Calculated properties

formula	space group	case	functional	remark	formation energy [eV]
MgGeO₃	C2/m	neutral vacant oxygen site (Va(O)) (next to 1 Ge and 2 Mg), pure-element reservoirs, 30-atom supercell	LDA	doubtful: it includes the strain energy of another functional's geometry	4.06
ordered W₀.₇₅Mo₀.₂₅S₂	P6̄m2	neutral molybdenum on the tungsten site (Mo(W)) (site 2 of 2), pure-element reservoirs, 48-atom supercell	optB88-vdW	doubtful: it includes the strain energy of another functional's geometry	-0.28
Ti₂C	Fd3̄m	neutral interstitial hydrogen (Hᵢ), 24-atom supercell, C-rich conditions	LDA	doubtful: it includes the strain energy of another functional's geometry	-1.39
CsCl-type CoBe	-	neutral beryllium on the cobalt site (Be(Co)), 32-atom supercell, Co-rich conditions	PBE	-	0.71
CrSiTe₃	R3̄	neutral silicon self-interstitial (Siᵢ), pure-element reservoirs, 30-atom supercell	LDA	doubtful: it includes the strain energy of another functional's geometry	2.10
WMoN2	P3m1	neutral Mo vacancy (site 1 of 2), 32-atom cell, from the pure elements	MACE-MPA-0 (machine-learned potential)	-	0.84
stannite ZnCu₂GeS₄	-	neutral copper self-interstitial (Cuᵢ), pure-element reservoirs, 32-atom supercell	MACE-MPA-0 (machine-learned potential)	-	1.24
BeTiB	P-6m2	neutral Be vacancy, 24-atom cell, from the pure elements	MACE-MPA-0 (machine-learned potential)	-	2.06
Sn3SiGe4	P3m1	neutral Sn interstitial, 32-atom cell, from the pure elements	PET-OMat-S (machine-learned potential)	-	0.97
Ba3Zr2O7	I4/mmm	neutral O vacancy (site 2 of 3), 24-atom cell, from the pure elements	SevenNet-l3i5 (machine-learned potential)	-	6.43
M'-TaYO₄	P2/c	neutral yttrium on the tantalum site (Y(Ta)), pure-element reservoirs, 24-atom supercell	PET-OMat-S (machine-learned potential)	-	3.94
ordered CdS₀.₇₅Se₀.₂₅	P3m1	neutral vacant cadmium site (Va(Cd)) (site 1 of 4), pure-element reservoirs, 32-atom supercell	MACE-MPA-0 (machine-learned potential)	-	2.69
NiSi3P4	I-42m	neutral P interstitial, 32-atom cell, from the pure elements	r²SCAN	-	3.28
tetrarooseveltite (BiAsO₄)	-	neutral interstitial copper (Cuᵢ), pure-element reservoirs, 24-atom supercell	LDA	doubtful: it includes the strain energy of another functional's geometry	3.09
ordered Ge₀.₇₅Si₀.₂₅	R3̄m	neutral germanium on the silicon site (Ge(Si)), 32-atom supercell, Si-rich conditions	PBEsol	-	-0.05
Sr₃AsBr₃	Pm3̄m	neutral bromine self-interstitial (Brᵢ), pure-element reservoirs, 28-atom supercell	PET-OMat-S+D3(BJ) (machine-learned potential)	-	-1.86